Simulation summary

The (1 0 0) facet of IrNiGe₂ (iridium nickel germanide) [Pmn2₁] (7.3 Å thick) was studied in PET-OMat-S (machine-learned potential), where its surface energy equals 1.4 J/m².
Within DFT-PBE, the (0 1 0) facet of orthorhombic MgN₂Si [Pna2₁] (13.0 Å thick) is found to have a surface energy of 1.9 J/m².